First-principles data

1. Y2Cu3Ga (Cm, No. 8): DFT-PBEsol density of electronic states g(E) within roughly 0.2 eV on either side of the Fermi level 0.633 states/eV per atom, shear modulus (VRH average) 28.20 GPa, Young's modulus E in the Hill approximation 76.73 GPa, isotropically averaged Drude plasma energy 3.476 eV, directionally averaged resistivity–mean free path product 16.76 10⁻¹⁶ Ω m², ν_H 0.360
2. RbLi2SeCl (I4mm, No. 107): hybrid DFT (HSE06) mean atomic volume 24.6 A^3/atom
3. La4Pd2Zn2BC (I4/mmm), -2.4% uniaxial strain along [100]: hybrid DFT (HSE06) mean atomic volume 23.2 A^3/atom
4. YbRu2P2 (I4/mmm, No. 139): DFT (r2SCAN) (remark: doubtful) c-axis length 9.582 Å
5. KRbCu2ZrTe4 (P2, No. 3): DFT (r2SCAN) theoretical energy band gap 1.49 eV
6. MgCN2 (R-3m, No. 166), -2.4% strain applied along the [11-20] axis: DFT (r2SCAN) mean atomic volume 10.6 A^3/atom
7. TaNb2Si3C6 (P3m1, No. 156), cell parameters taken from TaTi2Si3C6: DFT (r2SCAN) density of electronic states g(E) within roughly 0.4 eV on either side of the Fermi level 0.278 states/eV per atom
8. Hf2VIn (P4/mmm, No. 123): DFT-PBEsol theoretical energy band gap 0.00 eV
9. K3BrCl2F6 (C2/m, No. 12): DFT-PBEsol mass per unit volume 2.336 g/cc, mean nearest-neighbor separation 2.093 Å, length of lattice vector a 7.497 Å, unit-cell parameter b 12.92 Å, c-axis length 5.786 Å, conventional unit-cell parameter β 104.2 deg
10. PtPd5GeSi2 (Amm2, No. 38): DFT-PBEsol K_0 196 GPa
11. CuAg2C3N3Se2S (Cm): DFT (LDA) harmonic mean of the directional hole effective masses 0.527 m0, mixing enthalpy with respect to Cm CuAg2C3N3S3 and Cm CuAg2C3N3Se3 1.383 meV atom⁻¹
12. RbHgScF6 (P312), +2.4% uniaxial strain along [11-20], other dimensions held: DFT-PBEsol strain-induced change in total energy 1.926 meV atom⁻¹, σ (uniaxial, tension positive) 1.337 GPa
13. Lu6WS12 (R-3, No. 148): DFT-PBEsol elastic stiffness constant C44 27.20 GPa
14. Ge4O2SBr2 (C2/m, No. 12): DFT (r2SCAN) mass per unit volume 4.389 g/cc, mean nearest-neighbor separation 2.198 Å, length of lattice vector a 14.72 Å, unit-cell parameter b 3.741 Å, c-axis length 7.441 Å, conventional unit-cell parameter β 108.2 deg
15. KTlH2I4 (I422, No. 97): B3LYP mean atomic volume 38.6 A^3/atom
16. BaNb2O6 (C2/m, No. 12), -1.6% strain applied along the [001] axis: DFT-PBEsol lowest zone-center optical phonon frequency (negative if imaginary) 81.08 cm^-1
17. Cs2MgCdAs2 (P-4m2): BEEF-vdW elastic stiffness constant C13 9.14 GPa, elastic stiffness constant C33 16.46 GPa, elastic stiffness constant C44 9.15 GPa, ν_H 0.202, polycrystalline longitudinal elastic wave velocity v_l 2.668 km/s, polycrystalline shear wave velocity 1.631 km/s
18. BaO2 (C2/m, No. 12): AFQMC cohesive energy E_c 4.572 eV per atom
19. SrHfAu2 (P4/mmm): WC density of electronic states g(E) within roughly 0.2 eV on either side of the Fermi level 0.754 states/eV per atom
20. In4GaP4Sb (Imm2, No. 44): DFT (r2SCAN) theoretical smallest direct gap 0.440 eV
21. PtTeSe (P3m1, No. 156): TM density of electronic states g(E) within roughly 0.4 eV on either side of the Fermi level 0.332 states/eV per atom
22. K5H4Cl (Immm): SevenNet-0 (machine-learned potential) (remark: without LO-TO splitting) highest Γ-point phonon frequency 611 cm^-1
23. VPd (Pmma, No. 51), +1.5% strain applied along the [100] axis: HSE12 lowest zone-center optical phonon frequency (negative if imaginary) -348.6 cm^-1
24. MgHgZn2Se4 (P3m1, No. 156): AM05 ΔE_f -0.66 eV per atom